First-principles data

amorphous TiSi2O6, reaction Si-O + H2O → Si-OH + H-O of one molecule with one Si-O bond, at one 1.61 Å bond picked as typical, with the attacked Si bonded to 4 O, and the leaving O to 2 Si at an angle of 134° to the bond | r2SCAN+rVV10 (remark: not checked against measurements; a learned potential made the glass; other bonds change too; the search is unsure in glasses with a metal; counted from a lower form of the glass) | reactant complex energy with respect to the isolated molecule and the empty glass -0.90 eV
BPSG dielectric containing three boron and two phosphorus atoms per 14 silicon atoms (represented by Si₂₈B₆P₄O₇₅), reaction Si-O + HBr → Si-Br + H-O of one molecule with one Si-O bond, for one representative 1.62 Å Si–O bond, attacked Si coordinated by 4 O, leaving O by 2 Si, Si–O–Si angle 142° | rev-vdW-DF2 on r2SCAN+rVV10 geometries (remark: not checked against measurements; the glass is a bond-switching model) | reactant complex energy with respect to the isolated molecule and the empty glass -0.44 eV
La₂O₃ (amorphous), reaction La-O + H2O → La-OH + H-O of one molecule with one La-O bond, one reaction site selected for a low transition state, bond length 2.45 Å, 6 O on the attacked La, 4 La on the leaving O, angles to that bond at O of 91°, 102° and 152° | r2SCAN on r2SCAN+rVV10 geometries (remark: not checked against measurements; a learned potential made the glass; other bonds change too; the search is unsure in glasses with a metal) | reactant complex energy with respect to the isolated molecule and the empty glass -1.25 eV
B-doped silica glass with B/Si = 4/15 (simulated as Si₃₀B₈O₇₂), reaction B-O + HCl → B-Cl + H-O of one molecule with one B-O bond, one representative bond, r = 1.37 Å, attacked atom B (neighbors O ×3), leaving atom O (neighbors B ×1, Si ×1, bond angle 131°) | r2SCAN+rVV10 (remark: not checked against measurements; the glass is a bond-switching model) | reactant complex energy with respect to the isolated molecule and the empty glass -0.21 eV
Na₂Si₂O₅ (amorphous), reaction Na-O + NH3 → Na-NH2 + H-O of one molecule with one Na-O bond, for one 2.27 Å bond chosen for a low-energy transition state, attacked Na bonded to 4 O, leaving O bonded to 1 Si and 3 Na at 88°, 120° and 139° to that bond | r2SCAN+rVV10 (remark: not checked against measurements; a learned potential made the glass; other bonds change too; the search is unsure in glasses with a metal; includes a lasting rearrangement of the glass) | reactant complex energy with respect to the isolated molecule and the empty glass -0.86 eV
amorphous SiOCN with 11% H (modelled as Si40O40N18C10H14), reaction Si-N + H2S → Si-SH + H-N of one molecule with one Si-N bond, at one 1.74 Å bond picked for a low transition state, with the attacked Si bonded to 1 O, 1 N and 2 C, and the leaving N to 1 H and 2 Si at angles of 113° and 121° to the bond | PBE0-D3(BJ) on r2SCAN+rVV10 geometries (remark: not checked against measurements; the glass is a bond-switching model) | reactant complex energy with respect to the isolated molecule and the empty glass -0.47 eV
amorphous silicon oxycarbide with 9% C and no H (modelled as Si42C10O64), reaction Si-C + H2S → Si-SH + H-C of one molecule with one Si-C bond, at one 1.97 Å bond picked for a low product, with the attacked Si bonded to 3 O and 1 C, and the leaving C to 4 Si at angles of 100°, 110° and 111° to the bond | r2SCAN on r2SCAN+rVV10 geometries (remark: not checked against measurements; the glass is a bond-switching model) | reactant complex energy with respect to the isolated molecule and the empty glass -0.15 eV
organosilicate glass (SiCOH) with one methyl group to each Si (modelled as Si22C22O33H66), reaction Si-O + CH3OH → Si-OCH3 + H-O of one molecule with one Si-O bond, at one 1.63 Å bond picked as typical, with the attacked Si bonded to 3 O and 1 C, and the leaving O to 2 Si at an angle of 148° to the bond | PBE0-D3(BJ) on r2SCAN+rVV10 geometries (remark: not checked against measurements; the glass is a bond-switching model) | reactant complex energy with respect to the isolated molecule and the empty glass -0.28 eV